DFT results

Task: estimate the r2SCAN result for polar orthorhombic (Pca21) HfO2 with Si on 3.12% of the cation sites and Ce on 3.12% of the cation sites (stress-free, one quasi-random Hf30SiCeO64 cell, single domain, axis 1 the long one and 3 along the polarization as counted from fluorite) (remark: not checked against measurements).
Answer: C44 83 GPa, C55 73 GPa and C66 110 GPa